| Formula | Symmetry | Method | Remark | Enthalpy of mixing ΔH$_{mix}$ from the Imm2 end members In$_4$GaP$_5$ and In$_4$GaSb$_5$ [meV per atom] |
|---|---|---|---|---|
| ordered In$_{0.8}$Ga$_{0.2}$Sb$_{0.8}$P$_{0.2}$ | Imm2, No. 44 | PBE+D3(BJ) | doubtful: it includes the strain energy of another functional's geometry | 35.37 |